{"formula": "In3GaAs2Sb2", "sg": "C2/m", "case": "(100) surface, 13.4 Å film", "xc": "LDA", "work function [eV]": 4.17}
{"formula": "CsKZn2As2", "sg": "P-3m1", "case": "(11-20) surface, 8.4 Å film", "xc": "HSE06", "surface formation energy [J m⁻²]": 0.37}
{"formula": "Cu7 Ni2", "sg": "P3̄1m, #162", "case": "(101̄0) surface plane, d_slab = 11.2 Å", "xc": "PBEsol", "surface formation energy [J m⁻²]": 2.23}
{"formula": "orthorhombic perovskite YGaO₃", "case": "substitutional Ge on the O site (4-fold site), 1 in every 24 substituted", "xc": "HSEsol", "theoretical largest gap near EF [eV]": 2.559, "theoretical HOMO-LUMO gap [eV]": 2.559}
{"formula": "Ca1 O5 Si2", "sg": "P1̄, #2", "xc": "HSE06", "theoretical largest gap near EF [eV]": 6.921, "theoretical HOMO-LUMO gap [eV]": 6.921}
{"formula": "Au1 Ca2 Cu1", "sg": "P4/mmm, #123", "case": "substitutional Ag on the Cu site, 1 in every 8 substituted", "xc": "PBEsol", "substitution energy E_sub [eV]": -0.58}
{"formula": "Nb2 S8 Sn1 Ti1", "case": "neutral S vacancy (site 6 of 8) in a sheet, 36-atom supercell", "xc": "PBEsol", "work function [eV]": 5.57}
{"formula": "Pd1 Te4 Ti1", "sg": "P3̄m1, #164", "case": "substitutional Zr on the Ti site, 1 in every 4 substituted", "xc": "HSE06", "electronic density of states near the Fermi level (within about 0.4 eV) [states/eV per atom]": 0.380}
{"formula": "Rh4Zn3Sb", "sg": "I4/mmm", "case": "Cd substituting for Sb, 1 in 4", "xc": "r²SCAN", "electronic density of states near the Fermi level (within about 0.4 eV) [states/eV per atom]": 0.303}
{"formula": "As3 Ga1 La2 Pd4", "sg": "C222, #21", "case": "substitutional Ag on the Pd site (site 3 of 3), 1 in every 12 substituted", "xc": "HSE06", "electronic density of states near the Fermi level (within about 0.4 eV) [states/eV per atom]": 0.350}
{"formula": "Ge2 Pd1 Ru1 Sr1", "sg": "I4̄m2, #119", "case": "(100) surface plane, d_slab = 8.4 Å", "xc": "optB88-vdW", "remark": "doubtful: it includes the strain energy of another functional's geometry", "surface formation energy [J m⁻²]": 1.30}
{"formula": "Bi1 Sb2 Sc1 Se6", "sg": "Cm, #8", "case": "2D sheet, layer count 1", "xc": "HSE06+D3", "remark": "doubtful", "E_vac − E_VBM [eV]": 5.69}
{"formula": "Au1 Ga2 In1 La1", "case": "(100)-oriented slab, ~9 Å thick ({100} of the parent tetragonal lattice), outermost Ga replaced by Tl", "xc": "PBEsol", "electronic density of states near the Fermi level (within about 0.2 eV) [states/eV per atom]": 0.710}
{"formula": "Co4 Fe5 Pd1", "sg": "P4/m, #83", "xc": "EAM (force field)", "GH [GPa]": 66.59, "Young's modulus (Voigt–Reuss–Hill average) [GPa]": 178.5, "single-crystal elastic constant C11 [GPa]": 281.8, "single-crystal elastic constant C12 [GPa]": 107.1, "single-crystal elastic constant C13 [GPa]": 168.2, "single-crystal elastic constant C33 [GPa]": 221.7}
{"formula": "Ir1 Pt1 Si2 Zr2", "sg": "Pmn2₁, #31", "case": "(100) surface plane, d_slab = 7.8 Å", "xc": "MS0", "remark": "doubtful: it includes the strain energy of another functional's geometry", "surface formation energy [J m⁻²]": 2.52}
{"formula": "Bi2 Fe4 O9", "sg": "Pbam, #55", "expt.": "band gap 2.1 eV (approximate value)", "xc": "PBEsol+U", "remark": "not the ground state", "theoretical largest gap near EF [eV]": 1.373, "theoretical HOMO-LUMO gap [eV]": 1.373}